DFT results

We ran r²SCAN on CaCdPF (space group #129) (remark: doubtful) and found that its hole effective mass (harmonic mean over directions) is 0.471 mₑ.